First-principles data

When the Sr$_2$Ru$_3$O$_{10}$(10$\bar{1}$)/YGe$_3$(010) interface is calculated with r2SCAN+rVV10, the work of separation (WoS) is 4.34 J/m2, the smallest cross-interface atomic separation is 2.10 Å and the Φ(Sr$_2$Ru$_3$O$_{10}$) − Φ(YGe$_3$) is 2.58 eV.
We ran r2SCAN+rVV10 on Cr(110) deposited on LaPO$_4$(010) (remark: this method failed a lab check: a work of adhesion's change between two substrates) and found that its interfacial cleavage energy is 0.910 J/m2, its interfacial work of adhesion (bounded above by 2γ of the metal) is 0.911 J/m2 and its contact angle is 135 degrees.